Calculated properties

When Sn2SiGeSe6 (P21) is calculated with DFT-HSE06 (remark: doubtful: it includes the strain energy of another functional's geometry), the alloy formation enthalpy from the P21/c parent compounds SnGeSe3 and SnSiSe3 is 0.908 meV/atom.
When Sn4Si3GeSe12 (P1) is calculated with DFT (LDA) (remark: doubtful: it includes the strain energy of another functional's geometry), the alloy formation enthalpy from the P21/c parent compounds SnGeSe3 and SnSiSe3 is -1.762 meV/atom.